First-principles data

One Ar atom in bond-switching model of amorphous SiO2 at normal density (lowest-energy interstitial site of one cell, centre 2.89 Å from the nearest pristine host atom, shortest contact with the host Ar···O 2.98 Å, static configuration) was studied in r²SCAN+rVV10 (remark: the glass is a bond-switching model), where its Bader charge on Ar equals 0.00 e, its largest single-atom displacement of the glass network equals 0.11 Å and its E_strain (glass) equals 0.02 eV.